Si(100)-(2×1) surface made up of H–Si–Si–NH₂ dimers with all NH₂ groups on one side of the row, band of the umbrella of CH3 bonded to N (3 modes per cell) at the reacting site after the step N-H* + Hf(NEtMe)4 → N-Hf(NEtMe)3* + HNEtMe, 1.2 nm² surface cell by r²SCAN+rVV10 (remark: the product may have lower forms) => harmonic frequency ω of the band's lowest-frequency mode 1428 1/cm, harmonic wave number of the uppermost mode in the band 1436 1/cm
GaSb (F4̄3m, No. 216), triaxial tension, σ_1 = σ_2 = σ_3 by r2SCAN => lowest phonon frequency at 12% mean linear strain (small-supercell wavevectors, translational modes excluded, negative if imaginary) 1.64 THz
SiO2 on the polar faces of 4H-SiC, added C atom (bonded to 1 C at 1.37 Å and 2 Si at 1.77 to 1.79 Å; 6.8 Å into the 4H-SiC from the interface at the Si face (0001) of 4H-SiC) at interstitial C (charge 0; spin moment 2 μB; 6.8 Å into the 4H-SiC from the interface at the Si face (0001) of 4H-SiC) in a stack by PBEsol ΔSCF on HSE06 geometries (remark: atoms' shifts narrowly missed their lab check; one small model of the interface; the mean of any spin-split line) => C 1s core-level shift (CLS) referenced to the average binding energy inside the 4H-SiC with the defect absent -0.47 eV
amorphous In2O3, O atom (neighbours In at 2.01 Å (which has 6 O), In at 2.05 Å (6 O), In at 2.11 Å (6 O)), defect-free, quenched sample 7, 1 eV broadening, energy scale calibrated to ZnO's measured peak by LAK with a full core hole on r²SCAN geometries (remark: not checked against measurements; a learned potential made the glass) => peak absorption cross section at the oxygen K edge (1st peak out of 2) 0.88 Mb, absolute height of the 2nd of 2 peaks in the oxygen K-edge absorption spectrum 0.81 Mb
individual Zn adatom on top of the second pseudomorphic Zn layer on Cu(100) by PBEsol (remark: not checked against measurements; the adatom is metastable, as it's lower once it enters or rearranges the surface; it may sink or react before it hops; the adatom is partly embedded, or the surface buckles under it; the added element's arrangement is assumed) => E_exch, barrier for swapping with a top-layer atom 0.174 eV
bare amorphous Al2O3, recoil ejection of Al from the surface, kick along the outward normal to the Al atom, which has 4 Al-O bonds to the surface and lies 1.23 Å below the highest atom, 1.11 nm² cell at 0 K by RPBE on r²SCAN geometries (remark: not checked against measurements; a learned potential made the glass) => unrelaxed removal energy of neutral Al (all atoms fixed) 13.72 eV
defective BaZrO₃ in the perovskite structure with 1 Ba vacancy and 1 Zr-site W per 8 f.u., most stable configuration found, cell and ions fully relaxed, R3m symmetry by PBEsol (remark: not checked against measurements) => lowest zone-center optical phonon frequency of the 39-atom cell without LO-TO splitting 60 1/cm, frequency of the hardest optical Γ mode in the 39-atom cell with no LO-TO correction 827 1/cm
amorphous oxide with a metal composition of In:Ga:Zn = 1:1:2, O atom (bonded to 1 Ga and 2 Zn; 2.91 Å from the defect) at an O vacancy holding one H (charge +1; as H on metal; the missing O was bonded to 2 Ga and 1 Zn; nearest metals Ga at 1.8 Å, Zn at 2.2 Å, Ga at 2.9 Å, Zn at 3.1 Å and Zn at 3.2 Å) by LAK on r²SCAN geometries (remark: such values missed their lab check; a learned potential made the glass; includes a lasting rearrangement of the glass; the sign means little, as η is near 1) => electric quadrupole coupling constant C_Q of the O-17 nucleus -4.81 MHz
sinoite (Si₂N₂O), phosphorus–phosphorus complex (P_Si–P_Si), charge +1, spin 1/2, about C1 symmetry, nucleus: N with 1 P at 1.67 Å and 2 Si at 1.75 to 1.76 Å, 1.67 Å from the atom with the most spin by DD-PBE0 on HSE06 geometries (remark: this charge is never the stable one) => ¹⁴N isotropic hyperfine coupling constant 26.0 MHz, ¹⁴N anisotropic hyperfine constant b (A∥ = a + 2b) 4.49 MHz, e²Qq/h (¹⁴N) -2.89 MHz, local spin population from Voronoi analysis 0.082 electrons
MoSi₂ (I4/mmm, No. 139), osmium diffusing by the vacancy mechanism, Mo-site substitutional–vacancy pair, vacancy also on the Mo site by optB86b-vdW on r²SCAN geometries (remark: not checked against measurements; may not be converged with the cell's size) => solute–vacancy binding enthalpy at 0 K (positive when the pair is bound) 0.25 eV
SiMe3Cl adsorbed on diamond(111), with one H on each top C atom, 1.14 intact molecules per nm² by RPBE-D3//r²SCAN+rVV10 (remark: not checked against measurements) => adsorption energy (negative if bound) -0.34 eV
zinc-blende GaAs, silicon–gallium complex (Si_As–Ga_As), charge 0, spin 1/2, about C1 symmetry, nucleus: As with 4 Ga at 2.45 to 2.47 Å, 4.04 Å from the atom with the most spin by r²SCAN on HSE06 geometries (remark: sensitive to the k-mesh) => ⁷⁵As NQCC 14.5 MHz, local spin population from Voronoi analysis 0.058 electrons
Sb on S's site in free-standing monolayer 1T-ZrS2 by rev-vdW-DF2 (remark: such values missed their lab check) => E(1+/2+) - E_VBM 0.45 eV, E_CBM - E(1+/2+) 0.68 eV, ε(+2/+1) vs. vacuum -6.14 eV, E(0/1+) - E_VBM 0.65 eV, E_CBM - E(0/1+) 0.49 eV, ε(+1/0) vs. vacuum -5.95 eV
bare Pt(111), ordered monolayer of the amine C12H27N (R-NH2 → RNH2*, R = dodecyl) by optB88-vdW on rev-vdW-DF2 geometries (remark: not checked against measurements; a small difference, which magnifies errors) => energy change per molecule added on taking the packing density from 3.75 to 4.28 per nm² (negative if energy is released) -1.3 eV, energy change per molecule added on taking the packing density from 4.28 to 5.00 per nm² (negative if energy is released) -1.8 eV
wurtzite ZnO (P63mc), Ag on Zn's site next to S on O's site, in its lowest form at each charge by DD-r²SCAN (remark: not checked against measurements) => lowest eigenvalue of the elastic dipole tensor in charge state 0 (positive for lattice expansion) 12.7 eV, second-largest principal component of the elastic dipole tensor for charge state 0 (positive if the defect expands the lattice) 19.3 eV, largest principal value of the elastic dipole tensor in charge state 0 (positive for lattice expansion) 19.3 eV
4H-SiC, sulfur-on-silicon substitution (S_Si), 4H polytype, charge 0, Cs symmetry, local vibrational mode: the 3rd highest of 4 found about its light atoms, mostly of atoms other than the defect's S, in a phonon gap by r2SCAN (remark: its lab check passed, but had no case like this) => vibrational isotope shift Δν in the harmonic approximation with the defect's S changed from ³²S to ³⁴S -1.6 1/cm, change in harmonic vibrational frequency when carbon-13 replaces one carbon-12 atom 1.81 Å from the defect's sulfur -21.4 1/cm
fluorinated monoclinic HfO₂(1̄11) surface with 18.3 F atoms per nm², one impact of a neutral 75 eV Ar atom, incident along the normal, aimed at a point 0.1 Å from the middle of the widest gap between the top atoms, on a line that passes 1.73 Å from F 1.0 Å above the top and 1.85 Å from F 0.3 Å above the top, slab at 0 K, depths below the host's highest atom, negative above it by r²SCAN molecular dynamics (remark: one trajectory, not a mean) => r(projectile–nearest atom) at t = 25.5 fs 1.91 angstrom, r(projectile–nearest atom) at t = 36.9 fs 1.77 angstrom, r(projectile–nearest atom) at t = 44.3 fs 2.57 angstrom, r(projectile–nearest atom) at t = 51.9 fs 3.31 angstrom, r(projectile–nearest atom) at t = 65.8 fs 4.09 angstrom
α-cristobalite SiO2(101) with 4.9 single silanols per nm², band of the symmetric Hf-O stretch of O bonded to C and Hf (mixed with the O-C stretch of CH3 bonded to O; one mode per cell) at the reacting site before the step O-Hf(OMe)3* + H2O → O-Hf(OH)(OMe)2* + MeOH (earlier: Hf(OMe)4 monomer binds at O-H and loses OMe as MeOH), 1.6 nm² cell by r²SCAN+rVV10 (remark: less sure, as it couples to atoms that were held) => proportion of the band due to the named motion 78 %
tetragonal ZrO₂, cobalt-on-zirconium substitution (Co_Zr), growth conditions chosen to minimise the dopant's formation energy, chemical potentials of -1.77 eV (Co) and -8.96 eV (Zr) referenced to the elements by r²SCAN with HSE06 band edges (remark: a lower state may be missing; an unsure finite-size correction; not checked against measurements) => defect formation energy ΔH_D,q (q = -5, E_F = E_V) 23.01 eV
ZrSiO4 (I41/amd), interstitial Ti by DD-RSH-CAM (remark: a lower state may be missing; less sure for a partly filled d or f shell; this method missed its lab check) => E(3+/4+) - E_VBM 2.92 eV, E_CBM - E(3+/4+) 5.07 eV, E(2+/3+) - E_VBM 4.41 eV, E_CBM - E(2+/3+) 3.58 eV, E(1+/2+) - E_VBM 5.82 eV, E_CBM - E(1+/2+) 2.18 eV
HfSiO4 (I41/amd), B on Si's site next to P on Si's site, charge -1, spin 1/2, about C1 symmetry, nucleus: O with 1 P at 1.60 Å and 2 Hf at 2.21 to 2.28 Å, 1.6 Å from the atom with the most spin by DD-PBE0 on HSE06 geometries (remark: this charge is never the stable one) => ¹⁷O isotropic hyperfine coupling constant -15.6 MHz, ¹⁷O anisotropic hfi parameter (A∥ − a)/2 -3.85 MHz, ¹⁷O quadrupole coupling constant -5.78 MHz, local spin population from Voronoi analysis 0.023 electrons
cubic ZrN, vacancy–germanium complex (V_Zr–Ge_Zr), in the most stable geometry along its diffusion pathway by r2SCAN (remark: a rival form or path lies close; not checked against measurements) => V_rel -1.7 Å³
tetragonal SrTiO3 (I4/mcm), Re on Ti's site, net spin 1 μB at charge +2 and 2 μB at charge +1 by r2SCAN (remark: depends on the cell's size; may include a distortion of the host itself) => total mass-weighted distortion ΔQ (+2/+1) 1.36 amu^½ Å, max. atomic displacement, +2/+1 0.07 angstrom
PtAl₂ (Fm3̄m, No. 225), suspended (110)-oriented film, 1.25 nm in thickness,, number of atomic layers: 6, T: 300 K, transport axis: [11̄0] by PBEsol on rescaled r²SCAN geometries (remark: not checked against measurements) => ballistic conductance per unit width at E − E_F = -0.2 eV 10.1 G₀/nm, ballistic conductance per unit width at E − E_F = -0.1 eV 10.1 G₀/nm, ballistic conductance per unit width at E − E_F = +0.1 eV 10.5 G₀/nm, ballistic conductance per unit width at E − E_F = +0.2 eV 10.9 G₀/nm
amorphous oxide with a metal composition of In:Ga:Zn = 10:1:1, O atom (bonded to 3 In; to 4 In without the defect; 3.38 Å from the defect) at an O vacancy (charge +2; the missing O was bonded to 2 In and 1 Zn; nearest metals Zn at 1.7 Å, In at 2.5 Å, In at 2.6 Å, In at 3.4 Å and In at 3.5 Å) by r2SCAN (remark: not checked against measurements; a learned potential made the glass; without the cell's charged background, about 0.2 eV higher per unit of positive charge; with the core hole its sign may differ) => initial-state contribution to the O 1s binding energy shift from the average over O atoms in the defect-free film 0.41 eV, initial-state O 1s core-level shift (CLS) from the same atom's binding energy in the pristine structure 0.11 eV
reaction Rh(CH₂CHCH₂)(CO)₂(g) + 3 O₂(g) → Rh(cr) + 3 CO₂(g) + 2 CO(g) + 5/2 H₂(g) by optB88-vdW//rev-vdW-DF2 (remark: this method missed its lab check, putting depositions too far uphill) => electronic contribution to the reaction energy -10.87 eV, free energy change of the reaction at 200 °C, 1 bar of each gas -13.22 eV, free energy change of the reaction at 300 °C, 1 bar of each gas -13.61 eV, free energy change of the reaction at 400 °C, 1 bar of each gas -14.02 eV
amorphous As2Se3, reaction As-Se + HCl → As-Cl + H-Se of one molecule with one As-Se bond, at one 2.41 Å bond picked as typical, with the attacked As bonded to 3 Se, and the leaving Se to 2 As at an angle of 93° to the bond by r²SCAN+rVV10 (remark: this method missed its lab check on reaction energies; a learned potential made the glass) => E(product) − E(empty glass) − E(free molecule) 0.40 eV
Ag(111) surface carrying 13.9 adsorbed bromine atoms per nm², with no termination before adsorption, reaction HBr(g) → Br(surface) + 1/2 H2(g), 0.86 nm² supercell by r²SCAN+rVV10 (remark: this method missed its lab check; a rebuilt layer, which a real surface needn't reach) => mean differential reaction energy over the range from zero to this coverage -0.82 eV
gas-phase oxidative-addition pathway from MoBr₄ + CH₃OH to MoH(CH₃O)Br₄ by ωB97X-D3(BJ) => Hirshfeld partial charge on the Mo atom of the first reactant 0.49 e, reacting O-H bond distance in reactant 2 0.96 angstrom, Mayer bond order of the reacting O-H bond in the second reactant 0.98, Hirshfeld atomic charge q(O) in the second reactant -0.26 e
the reaction Ti(cyclo[CCHCHCHCHCH])(C6H6)* → Ti(C6H6)* + cyclo[CCHCHCHCHCH]* on Si/Ti-terminated C54-TiSi2(131) (axes a < b < c) by optB88-vdW//rev-vdW-DF2 (remark: the same calculation in rev-vdW-DF2 missed its lab check) => forward activation barrier from the adsorbed reactant 0.80 eV
initially adsorbate-free Mo(110) slab with Br added at an areal density of 7.2 nm⁻², recoil ejection of Br from the surface, outermost Br atom with 3 Br-Mo bonds to the surface, recoil along the outward surface normal, 0.84 nm² cell, 0 K by r²SCAN molecular dynamics (remark: this method missed its lab check on differences between elements' cohesive energies; the fragment may still share charge with the slab where its flight was stopped) => critical recoil energy 3.98 eV, threshold recoil energy normalized to the frozen-atom removal energy 1.07
YAG (Y3Al5O12) (Ia-3d), Cu on Al's site, on the 16a site with 6 O neighbours at a mean 1.92 Å by HSE06 (remark: less sure for a partly filled d or f shell; a charge may not be stable; the carriers may be the host's own; the host's gap may be too narrow; this method missed its lab check) => E(1+/2+) - E_VBM 0.00 eV, E_CBM - E(1+/2+) 6.28 eV